First-principles data

With PBEsol, we obtain for neutral Va_Ag (site 1 of 2) in Ag4 Ge1 Sb3 Te8 in No. 166 (periodic cell with 32 atoms) a DOS near EF (about ±0.4 eV) of 0.361 states/eV per atom.
Calculations on neutral Va_Zr (site 2 of 2) in Hf3 N7 Zr4 in No. 146 (periodic cell with 28 atoms) with mBEEF yield a DOS near EF (about ±0.4 eV) of 0.236 states/eV per atom.
With PBEsol, we obtain for Au_Ag in Ag1 Cu2 in No. 227 (1 in every 8 substituted) a DOS near EF (about ±0.4 eV) of 0.318 states/eV per atom.
With PBEsol, we obtain for neutral Al_Zn in Al1 O4 V1 Zn1 in No. 74 (periodic cell with 28 atoms) a DOS near EF (about ±0.4 eV) of 0.273 states/eV per atom, a degree of spin polarisation around EF of 96.01 %, a total magnetic moment per cell of 9 μB and a highest spin magnetic moment among all atomic sites of 1.756 μB.
With HSE06, we obtain for neutral Ni_Pt in Al4 Ni3 Pt1 in No. 139 (periodic cell with 32 atoms) a DOS near EF (about ±0.4 eV) of 0.298 states/eV per atom.
Calculations on La_Sr in As3 Cu4 Ge1 Sr2 in No. 21 (1 in every 6 substituted) with PBEsol (remark: doubtful: it relaxed to a cell whose proportions differ from the given one's by over 8%) yield a DOS near EF (about ±0.4 eV) of 0.297 states/eV per atom.
Calculations on a neutral O interstitial in BaPt2CuGa4 in R-3m (32-atom cell) with HISS yield a DOS near EF (about ±0.4 eV) of 0.309 states/eV per atom.
Calculations on Zr_Hf in Cr3 Hf2 Mn1 in No. 166 (1 in every 8 substituted) with r²SCAN yield a DOS near EF (about ±0.4 eV) of 0.717 states/eV per atom.